Computed values

- ZrSb₂H [R3m]: optB86b-vdW magnetization M 0.00 Bohr magnetons per atom
- C₅N₄ [R3c]: r²SCAN magnetization M 0.00 Bohr magnetons per atom
- Ta₂Re [I4/mmm]: r²SCAN magnetization M 0.00 Bohr magnetons per atom
- Ba₂La₃Ti₃NbO₁₅ [P3c1]: r²SCAN bulk modulus B0 133 GPa